First-principles data

Formula & Symmetry & Case & Method & Remark & Frequency of the lowest phonon-scattering resonance, sharp or broad, determined from scattering phase shifts [THz] \\
\hline
alpha-Al2O3 & R-3c & Ca on Al's site, charge -1 & r2SCAN + T-matrix & not checked against measurements; the defect's scattering is probably a little low; a charged defect's resonance can depend on the cell's size & 5.3 \\